Simulation summary

When a Si(010) slab (P21/m) (5.8 Å film with H-terminated surfaces) is calculated with HLE16, the E_vac − E_VBM is 6.67 eV.
We ran optB88-vdW on the (100) surface of In2GaAl2As5 (C2) (13.9 Å film) and found that its E_vac − E_VBM is 4.67 eV.
We ran DFT-r2SCAN on a SrAg2SeTe(11-20) slab (P3m1) (4.5 Å thin film) and found that its E_vac − E_VBM is 4.74 eV.
We ran DFT-r2SCAN on a CaMnOS(100) slab (Cmc21) (5.6 Å thin film) (remark: not the ground state) and found that its E_vac − E_VBM is 3.80 eV.
We ran r2SCAN-L on a 2D sheet of Bi2Sb4SeTe8 (Cm) (layer count 2) (remark: doubtful) and found that its E_vac − E_VBM is 4.83 eV.
We ran SOGGA on a Ga3Al2Sb5(100) slab (C2) (19.4 Å thin film) and found that its E_vac − E_VBM is 4.78 eV.
We ran DFT-r2SCAN on the (001) surface of LaAsP (P21/c) (10.1 Å film) and found that its E_vac − E_VBM is 3.41 eV.
We ran vdW-DF2 on the (11-20) surface of LaCoPoO6 (P312) (5.2 Å film) and found that its E_vac − E_VBM is 6.08 eV.
When a sheet of Bi2In2Sb2Te9 (C2/m) (2 layers) is calculated with HSE06+D3(BJ), the E_vac − E_VBM is 5.32 eV.
We ran DFT-r2SCAN on a Fr2ScInCl6(110) slab (Fm-3m) (7.7 Å thin film) and found that its E_vac − E_VBM is 6.46 eV.
We ran WC on the (010) surface of CsAsH2 (Cm) (11.9 Å film) and found that its E_vac − E_VBM is 3.28 eV.
We ran r2SCAN+rVV10 on the (100) surface of Pb3SnSe4 (I4/mmm) (9.1 Å film) and found that its E_vac − E_VBM is 4.24 eV.
We ran DFT-r2SCAN on a Rb2CdSnTe4(100) slab (I-42m) (13.1 Å thin film) and found that its E_vac − E_VBM is 5.53 eV.
When a MgHg2Zn2Se5(100) slab (I-4m2) (6.2 Å thin film) is calculated with DFT-HSE06, the E_vac − E_VBM is 5.94 eV.
When the (11-20) surface of LaZnPS (R-3m) (6.5 Å film) is calculated with HISS, the E_vac − E_VBM is 4.78 eV.
We ran HSE12s on a K3CrH6(110) slab (Fm-3m) (11.9 Å thin film) and found that its E_vac − E_VBM is 5.30 eV.